YRh3P (No. 107), Pt_{Rh} defect (12-fold site), 1 in 15 by TM → density of states within about 0.4 eV of the Fermi level 0.571 states/eV per atom
Ir2Zn2Ga (No. 127), neutral V_{Zn} defect, 30-atom cell by r2SCAN+SOC → density of states within about 0.4 eV of the Fermi level 0.201 states/eV per atom
Ni8Ge (No. 139), Cu_{Ni} defect (next to 1 Ge and 11 Ni), 1 in 24 by r2SCAN+rVV10 → density of states within about 0.4 eV of the Fermi level 1.027 states/eV per atom, spin polarisation near the Fermi level -57.80 %, net spin moment of the cell 11.12 μB, largest spin moment on one atom 0.597 μB
AuIn2 (Fm-3m), Hg substituting for Au, 1 in 8 by HSE06 → density of states within about 0.4 eV of the Fermi level 0.288 states/eV per atom
WVS4 (No. 164), Se_{S} defect (site 1 of 4), 1 in 24 by r2SCAN+D3(BJ) → density of states within about 0.4 eV of the Fermi level 0.152 states/eV per atom, spin polarisation near the Fermi level -52.12 %, net spin moment of the cell 5.811 μB, largest spin moment on one atom 0.956 μB
Sc4IrPt2Zn (No. 166), La_{Sc} defect (8-fold site), 1 in 16 by r2SCAN+SOC → density of states within about 0.4 eV of the Fermi level 0.516 states/eV per atom
pentatantalum trisilicide (Ta5Si3) (No. 69), Co_{Si} defect (site 1 of 3), 1 in 12 by MS-PBEl → density of states within about 0.4 eV of the Fermi level 0.407 states/eV per atom
Ag2Sn2SiGeSe8 (No. 5) by LDA → density of states within about 0.4 eV of the Fermi level 0.354 states/eV per atom
La4RhO7 (No. 12), neutral La_{i} defect, 36-atom cell by r²SCAN → density of states within about 0.4 eV of the Fermi level 0.001 states/eV per atom
Sc10Ge4N3 (No. 139), neutral V_{Ge} defect (12-fold site), 34-atom cell by HSEsol → density of states within about 0.4 eV of the Fermi level 0.548 states/eV per atom
ScIr2Ga4 (No. 166), neutral V_{Ga} defect (11-fold site), 49-atom cell by HSE12s → density of states within about 0.4 eV of the Fermi level 0.356 states/eV per atom
FeCo4Pd3 (No. 6) by r²SCAN → density of states within about 0.4 eV of the Fermi level 0.818 states/eV per atom, spin polarisation near the Fermi level -68.13 %, largest spin moment on one atom 3.157 μB
Ta2Mn3Ge (P63/mmc), neutral Ta vacancy, 36-atom cell by r2SCAN+rVV10 → density of states within about 0.4 eV of the Fermi level 0.809 states/eV per atom, spin polarisation near the Fermi level 8.29 %, net spin moment of the cell 26.84 μB, largest spin moment on one atom 2.101 μB
TiCr2 (Fd-3m), Na substituting for Ti, 1 in 8 by BLYP → density of states within about 0.4 eV of the Fermi level 1.041 states/eV per atom
Mg4PdAg2 (No. 166), Hg_{Ag} defect, 1 in 8 by PBEsol → density of states within about 0.4 eV of the Fermi level 0.319 states/eV per atom
Sc4CNO2 (No. 139) by r²SCAN → density of states within about 0.4 eV of the Fermi level 0.197 states/eV per atom